Calculated properties

crystal  case  functional  remark  E_form,min + E_mig (long-range), charge +1 [eV]
H interstitial in low-density amorphous InGaZnO4 (5.53 g/cm³)  168-atom model no. 8, E_F = E_CBM, chemical potential from ½H2  DFT-r2SCAN  a learned potential made the glass; the activation energy is too high, to judge by measurements  0.17